r2SCAN predicts that zirconium titanium gallium carbide (Zr2Ti2GaC3) (P6_3/mmc) has a product of resistivity and electron mean free path along the least favourable axis of 79.1 ×10⁻¹⁶ Ω m².
r2SCAN gives zirconium copper silicide (ZrCuSi2) (I4/mmm) a product of resistivity and electron mean free path along the least favourable axis of 29.8 ×10⁻¹⁶ Ω m².
r2SCAN predicts that LaCu6Ga4 (P-6m2) has a product of resistivity and electron mean free path along the least favourable axis of 16.8 ×10⁻¹⁶ Ω m².
r2SCAN+rVV10 gives intermetallic MgBi2 (Cmcm) a product of resistivity and electron mean free path along the least favourable axis of 19.0 ×10⁻¹⁶ Ω m².
r2SCAN gives Ti6GeBi2 (P-62m) a product of resistivity and electron mean free path along the least favourable axis of 46.8 ×10⁻¹⁶ Ω m².
r2SCAN+rVV10 gives indium niobium telluride (InNb3Te3) (P2_1/m) a product of resistivity and electron mean free path along the least favourable axis of 120 ×10⁻¹⁶ Ω m².
r2SCAN predicts that strontium cobalt rhodium arsenide (SrCoRhAs2) (I-4m2) has a product of resistivity and electron mean free path along the least favourable axis of 32.8 ×10⁻¹⁶ Ω m².
r2SCAN gives Zr4AsP2 (Cmcm) a product of resistivity and electron mean free path along the least favourable axis of 29.1 ×10⁻¹⁶ Ω m².